Computed values

interstitial C at the asymmetric 52.2° grain boundary (3 -4 0)/(2 -11 10) (Σ75) in bcc W, site ranked 3 of 135 from the most stable by a learned potential, 0.66 solute atoms per nm² | r2SCAN | d_min(C-W): 2.12 Å | Bader charge of the C solute: -1.47 e | volume of the Voronoi polyhedron around the C solute: 12.4 Å³